crystal; space group; functional; result
C16H28N6O18P4Zn2; P-1; r2SCAN+rVV10 shifted to the HSE06 gap; "refractive index at long wavelengths 1.63; electronic permittivity 2.66; refractive index at 589 nm 1.65; birefringence at long wavelengths 0.094; birefringence at 589 nm 0.100; Abbe number 57"
In2UCl4F2; C2/m; r2SCAN+rVV10 shifted to the HSE06 gap; "refractive index at long wavelengths 1.90; electronic permittivity 3.62; refractive index at 589 nm 1.95; birefringence at long wavelengths 0.124; birefringence at 589 nm 0.137; Abbe number 29"
Ba3VO6; Cmc21; r2SCAN shifted to the HSE06 gap; "refractive index at long wavelengths 2.18; electronic permittivity 4.77; birefringence at long wavelengths 0.848; birefringence at 589 nm 0.980; onset of direct absorption at 1 per μm 1.22 eV; theoretical onset above band gap 0.10 eV"
NaSr3Cl7; Cmcm; r2SCAN+rVV10 shifted to the HSE06 gap; "refractive index at long wavelengths 1.65; electronic permittivity 2.71; refractive index at 589 nm 1.67; birefringence at long wavelengths 0.007; birefringence at 589 nm 0.008; Abbe number 48"
C12H12NO2P; P21; r2SCAN+rVV10 shifted to the HSE06 gap; "refractive index at long wavelengths 1.75; electronic permittivity 3.06; refractive index at 589 nm 1.79; birefringence at long wavelengths 0.141; birefringence at 589 nm 0.158; Abbe number 27"
CsMo3Br3Cl4; P-31c; r2SCAN+U+rVV10 shifted to the HSE06 gap; "refractive index at long wavelengths 2.21; electronic permittivity 4.87; refractive index at 589 nm 2.33; birefringence at long wavelengths 0.025; birefringence at 589 nm 0.031; Abbe number 13"
Li2PmYS4; P2/m; r2SCAN shifted to the HSE06 gap; "refractive index at long wavelengths 2.33; electronic permittivity 5.45; refractive index at 589 nm 2.46; birefringence at long wavelengths 0.095; birefringence at 589 nm 0.115; Abbe number 14"
C21H28N2O6; P1; r2SCAN+rVV10 shifted to the HSE06 gap; "refractive index at long wavelengths 1.70; electronic permittivity 2.90; refractive index at 589 nm 1.75; birefringence at long wavelengths 0.245; birefringence at 589 nm 0.327; Abbe number 15"
CuCrHfS4; P2; r2SCAN shifted to the HSE06 gap; "refractive index at long wavelengths 3.10; electronic permittivity 9.59; refractive index at 589 nm 4.15; birefringence at long wavelengths 0.184; birefringence at 589 nm 0.855; onset of direct absorption at 1 per μm 1.80 eV"
K2Tl2PtO6; C2/m; r2SCAN shifted to the HSE06 gap; "refractive index at long wavelengths 2.20; electronic permittivity 4.85; refractive index at 589 nm 2.34; birefringence at long wavelengths 0.351; birefringence at 589 nm 0.456; onset of direct absorption at 1 per μm 2.98 eV"
Rb3Ca2Br6F; I4/mmm; r2SCAN+rVV10 shifted to the HSE06 gap; "refractive index at long wavelengths 1.65; electronic permittivity 2.72; refractive index at 589 nm 1.67; birefringence at long wavelengths 0.018; birefringence at 589 nm 0.020; Abbe number 37"
Rb2LaBiTe4; P2/m; r2SCAN+rVV10 shifted to the HSE06 gap; "refractive index at long wavelengths 2.78; electronic permittivity 7.75; refractive index at 589 nm 3.32; birefringence at long wavelengths 0.291; birefringence at 589 nm 0.646; onset of direct absorption at 1 per μm 2.34 eV"
K2HoYSe4; P2/m; r2SCAN+rVV10 shifted to the HSE06 gap; "refractive index at long wavelengths 2.27; electronic permittivity 5.16; refractive index at 589 nm 2.41; birefringence at long wavelengths 0.118; birefringence at 589 nm 0.162; onset of direct absorption at 1 per μm 3.56 eV"
Ca2TiTaO6; P21/m; r2SCAN+U shifted to the HSE06 gap; "refractive index at long wavelengths 2.14; electronic permittivity 4.58; refractive index at 589 nm 2.32; birefringence at long wavelengths 0.099; birefringence at 589 nm 0.257; onset of direct absorption at 1 per μm 2.18 eV"
BeP2N4; R-3; r2SCAN shifted to the HSE06 gap; "refractive index at long wavelengths 2.01; electronic permittivity 4.04; refractive index at 589 nm 2.04; birefringence at long wavelengths 0.014; birefringence at 589 nm 0.014; Abbe number 54"
HgGa2Br8; C2/m; r2SCAN+rVV10 shifted to the HSE06 gap; "refractive index at long wavelengths 1.96; electronic permittivity 3.83; refractive index at 589 nm 2.03; birefringence at long wavelengths 0.088; birefringence at 589 nm 0.100; Abbe number 17"
SrInF5; C2/c; r2SCAN shifted to the HSE06 gap; "refractive index at long wavelengths 1.54; electronic permittivity 2.37; refractive index at 589 nm 1.55; birefringence at long wavelengths 0.021; birefringence at 589 nm 0.022; Abbe number 87"
RbKIrF6; P312; r2SCAN shifted to the HSE06 gap; "refractive index at long wavelengths 1.46; electronic permittivity 2.13; refractive index at 589 nm 1.48; birefringence at long wavelengths 0.016; birefringence at 589 nm 0.021; onset of direct absorption at 1 per μm 3.32 eV"
CdCl2-type nickel(II) chloride; -; r2SCAN+U+rVV10 shifted to the HSE06 gap; "refractive index at long wavelengths 1.92; electronic permittivity 3.70; refractive index at 589 nm 1.97; birefringence at long wavelengths 0.069; birefringence at 589 nm 0.077; Abbe number 30"
Sc(NH3)Cl3; P-1; r2SCAN+rVV10 shifted to the HSE06 gap; "refractive index at long wavelengths 1.75; electronic permittivity 3.05; refractive index at 589 nm 1.78; birefringence at long wavelengths 0.047; birefringence at 589 nm 0.051; Abbe number 33"
Sr3BiGaO6; P21/c; r2SCAN shifted to the HSE06 gap; "refractive index at long wavelengths 2.00; electronic permittivity 3.99; refractive index at 589 nm 2.06; birefringence at long wavelengths 0.018; birefringence at 589 nm 0.024; Abbe number 23"
RbCmW2O8; C2/c; r2SCAN shifted to the HSE06 gap; "refractive index at long wavelengths 2.06; electronic permittivity 4.24; refractive index at 589 nm 2.11; birefringence at long wavelengths 0.050; birefringence at 589 nm 0.055; Abbe number 33"
CaMn2P2; I4/mmm; r2SCAN shifted to the HSE06 gap; "refractive index at long wavelengths 3.74; electronic permittivity 14.0; refractive index at 589 nm 3.92; birefringence at long wavelengths 0.155; birefringence at 589 nm 0.160; onset of direct absorption at 1 per μm 1.23 eV"
NaPm(SO4)2; P21/m; r2SCAN shifted to the HSE06 gap; "refractive index at long wavelengths 1.63; electronic permittivity 2.65; refractive index at 589 nm 1.64; birefringence at long wavelengths 0.057; birefringence at 589 nm 0.060; Abbe number 72"
CsPbBiCl6; P312; r2SCAN+rVV10 shifted to the HSE06 gap; "refractive index at long wavelengths 1.83; electronic permittivity 3.36; refractive index at 589 nm 1.89; birefringence at long wavelengths 0.018; birefringence at 589 nm 0.021; Abbe number 22"
RbGdTeS; R3m; r2SCAN+rVV10 shifted to the HSE06 gap; "refractive index at long wavelengths 2.39; electronic permittivity 5.72; refractive index at 589 nm 2.66; birefringence at long wavelengths 0.145; birefringence at 589 nm 0.293; onset of direct absorption at 1 per μm 2.54 eV"
SrAl2(PO4)2F2; P212121; r2SCAN shifted to the HSE06 gap; "refractive index at long wavelengths 1.58; electronic permittivity 2.51; refractive index at 589 nm 1.59; birefringence at long wavelengths 0.025; birefringence at 589 nm 0.025; Abbe number 94"
Ba3LaInW2O12; R3m; r2SCAN shifted to the HSE06 gap; "refractive index at long wavelengths 2.15; electronic permittivity 4.63; refractive index at 589 nm 2.21; birefringence at long wavelengths 0.038; birefringence at 589 nm 0.041; Abbe number 27"
Sr3Al2P4; C2/c; r2SCAN shifted to the HSE06 gap; "refractive index at long wavelengths 2.70; electronic permittivity 7.31; refractive index at 589 nm 3.03; birefringence at long wavelengths 0.104; birefringence at 589 nm 0.132; onset of direct absorption at 1 per μm 2.56 eV"
Gd3AcV4O16; C222; r2SCAN shifted to the HSE06 gap; "refractive index at long wavelengths 2.03; electronic permittivity 4.11; refractive index at 589 nm 2.08; birefringence at long wavelengths 0.158; birefringence at 589 nm 0.172; Abbe number 28"
Pb3EuI8; R-3m; r2SCAN+rVV10 shifted to the HSE06 gap; "refractive index at long wavelengths 2.17; electronic permittivity 4.72; refractive index at 589 nm 2.27; birefringence at long wavelengths 0.046; birefringence at 589 nm 0.063; onset of direct absorption at 1 per μm 2.78 eV"
Ge2S5; P-1; r2SCAN+rVV10 shifted to the HSE06 gap; "refractive index at long wavelengths 2.31; electronic permittivity 5.32; refractive index at 589 nm 2.43; birefringence at long wavelengths 0.159; birefringence at 589 nm 0.195; Abbe number 14"